First-principles data

Crystal; Space group; System; Functional; Remark; E_surf [J/m²]
ZrLi2TeO6 (01-12); #146; -; r²SCAN; may be polar; 1.44
In14Hg6BaSe14 (0001); #174; -; r2SCAN+rVV10; -; 0.21
La3NTe3; Pnma; (100) surface; r²SCAN; -; 0.24
ordered Na0.5Li1.5CdIn2S5 (001); #4; -; r2SCAN+rVV10; -; 0.54
Nb3Bi2Rb2CsO12 (0001); #166; -; r²SCAN; may be polar; 0.22
Cu3Pt6Ti7N3 (210); #221; -; r²SCAN; -; 2.18
CsBaSr2Mg7Al9N16; P1; (010) surface; r²SCAN; may be polar; 1.26
Ni2Zr3Si3 (30-31); #189; spin polarization neglected; r²SCAN; -; 1.86
CdAu7 (116); #139; -; r²SCAN; -; 0.90
Li3Sb(OH)6Cl2; C2; (010) surface; r2SCAN+rVV10; perhaps lowered by a distortion; 0.41
AlMg13Te7Se7 (02-21); #146; -; r²SCAN; -; 0.39
Ge2Te2Se (010); #36; -; r2SCAN+rVV10; -; 0.36